Simulation summary

With r2SCAN meta-GGA, we obtain for a two-dimensional crystal of SnS (-1.5% biaxial strain in its plane) (remark: doubtful: it relaxed to a cell whose proportions differ from the given one's by over 8%) a conduction band minimum below the vacuum level of 3.1 eV.

Calculations on a two-dimensional crystal of ordered In₀.₅Ga₀.₅Te with GGA-PBE (remark: doubtful) yield a conduction band minimum below the vacuum level of 3.5 eV.